Calculated properties

K2PuSbTe4 (P2/m) by r²SCAN+rVV10 => b-axis hole mass mh,b 4.4 m0, valence-band hole effective mass at an angle of 2° to a 6.1 m0
Mg8Pd4Sr (I4/mmm) by r2SCAN meta-GGA => R(450 nm) 60 %, R(550 nm) 76 %, R(633 nm) 79 %, R(650 nm) 78 %
AuI2K3 (Immm) by r²SCAN+rVV10 shifted to the HSE06 gap => na(589 nm) 1.96, nb(589 nm) 1.95, refractive index for 589 nm light polarised parallel to the c-axis 1.95
Mn11O21Ta4 (P-3c1) by r²SCAN+U => mean atoms-in-molecules (AIM) basin volume for Mn 10.3 Å³, mean atoms-in-molecules (AIM) basin volume for Ta 9.1 Å³, mean atoms-in-molecules (AIM) basin volume for O 13.1 Å³
Ba3In2Pd4 (C2/m) by r2SCAN meta-GGA => barium 5p occupation number per atom 5.9, mean energy of the filled barium 5p states measured from the Fermi level -13.77 eV, palladium 4d occupation number per atom 9.6, mean energy of the filled palladium 4d states measured from the Fermi level -2.72 eV, indium 5s occupation number per atom 1.5, mean energy of the filled indium 5s states measured from the Fermi level -5.35 eV
FeO7P2 (Cc) by r²SCAN+U => iron 3d occupation number per atom 5.6, Fe 3d-band center vs. VBM (occupied states) -5.57 eV, phosphorus 3p occupation number per atom 1.1, P 3p-band center vs. VBM (occupied states) -5.23 eV, oxygen 2p occupation number per atom 5.0, O 2p-band center vs. VBM (occupied states) -2.86 eV
Mg17Al12 (I-43m) by r2SCAN meta-GGA => σ_abs/V for a small spherical nanoparticle in water at λ = 400–700 nm 5.2 μm²/μm³, σ_abs/V for a small spherical nanoparticle in water at λ = 700–1350 nm 1.6 μm²/μm³
Ba4Sr2Ca3 (C2/m) by r2SCAN meta-GGA => Js 0.003 T, spin polarisation at the Fermi level -44 %